Calculated properties

r2SCAN+rVV10 gives the etch step CCl4(g) → CCl3 (on 2 Ga) + Cl (on 1 Ga), where the CCl3 is held only through its Cl, with no bond from its C to the surface (CCl4 breaking its C-Cl bond) on bare GaN(10-10) (0.99 nm² cell) (remark: a far lower form of the product probably exists; the path was followed in a higher electronic state) a change in the cell's outward dipole (with the products adsorbed, from the surface before the step) of 0.12 e Å.
r2SCAN meta-GGA predicts that an interstitial Mn in organosilicate glass (SiCOH) with CH2 making up a quarter of the inter-silicon bridges (charge 0, mean over cells) (remark: the glass is a bond-switching model) has a Bader charge of Mn (at the transition state of migration) of 0.79 e, a net spin moment (at the transition state of migration) of 5 μB, a distance from Mn to its nearest atom (at the transition state of migration) of 1.66 Å and a strain energy of the glass (at the transition state of migration) of 3.08 eV.
harmonic transition-state theory on r2SCAN+rVV10//rev-vdW-DF2 predicts that the reaction MoO2(acac)2* → MoO2(CH3C(O)CHC(CH2)O)(acac)* + H* on Mo(321) precovered with 16.2 B per nm² (1.67 nm² cell, acac: acetylacetonate) (remark: the same calculation in rev-vdW-DF2 missed its lab check on clean surfaces' barriers; may be too fast, as any rise to the separated fragments isn't counted) has a log10 of the forward rate constant in s⁻¹ (200 °C) of 3.0, a log10 of the forward rate constant in s⁻¹ (300 °C) of 4.5, a log10 of the forward rate constant in s⁻¹ (400 °C) of 5.6 and a log10 of the reaction probability per collision from the gas (300 °C) of 0.0.
HSE06 hybrid DFT gives a substitutional mercury impurity at the silicon site in 4H-SiC (space group #186) (4H polytype, charge -1, spin 1/2, on the hexagonal site of Si, about C1 symmetry, nucleus: Si with 4 C at 1.85 to 1.89 Å, 1.85 Å from the atom with the most spin) (remark: rough, as it's sensitive to the k-mesh; the isotropic part lacks core polarization) a principal ²⁹Si hyperfine value (smallest in size) of 25.3 MHz, a principal ²⁹Si hyperfine value (middle in size) of 27.6 MHz and a principal ²⁹Si hyperfine value (largest in size) of 28.5 MHz.
r2SCAN meta-GGA predicts that the 4H polytype of SiC (P6₃mc) with beryllium substituted for 2.78% of its silicon atoms (1.3×10²¹ dopants per cm³) (periodic array of neutral dopants, site beside 4 C (hexagonal), at the undoped r2SCAN lattice, site symmetry 3m, no spin-orbit coupling) (remark: not checked against measurements; another form is close in energy, and other methods may prefer it) has a shift on doping of the lowest level into which the valence band edge splits (minority spin) of -0.232 eV, a spectral weight of the lowest level into which the valence band edge splits (minority spin) of 41 %, a shift on doping of the second-lowest level into which the valence band edge splits (minority spin) of 0.376 eV and a spectral weight of the second-lowest level into which the valence band edge splits (minority spin) of 58 %.
HISS + one-dimensional multiphonon theory with HSE06 coupling predicts that a substitutional palladium impurity at the zirconium site in baddeleyite (ZrO2) (net spin 0 μB at charge 0 and 1 μB at charge -1) (remark: from an extrapolated curve; such values missed their lab check badly, and real capture can be far faster) has a direct multiphonon capture cross-section at 300 K (electron capture at charge 0) of 1.9e-22 cm².
r2SCAN on HSE06 geometries gives F on O's site next to a vacancy of O in HfO2 (space group Pca21) (charge 0, spin 1/2, on the O site with 3 Hf at a mean 2.10 Å and the O site with 4 Hf at a mean 2.18 Å, about C1 symmetry, nucleus: Hf with 6 O at 2.09 to 2.23 Å, 3.33 Å from the atom with the most spin) (remark: hardly checked against measurements for such a metal; the electron may be partly the host's own; the orbital term is left out, and may be large; the isotropic part lacks core polarization) an isotropic ¹⁷⁷Hf hyperfine coupling a of -21.9 MHz and an axial ¹⁷⁷Hf hyperfine coupling b (A∥ = a + 2b) of 4.22 MHz.
r2SCAN meta-GGA gives an O atom (bonded to 4 Zn; 3.88 Å from the defect) at an O vacancy (charge +2; the missing O was bonded to 1 Ga and 3 Zn; nearest metals Zn at 2.2 Å, Ga at 2.3 Å, Zn at 2.5 Å, Zn at 2.6 Å and Ga at 3.1 Å) in amorphous In-Ga-Zn oxide (In:Ga:Zn = 1:3:6) (remark: such values missed their lab check; a learned potential made the glass; includes a lasting rearrangement of the glass) a quadrupole coupling C_Q of ¹⁷O of 2.28 MHz and a field-gradient asymmetry η of 0.36.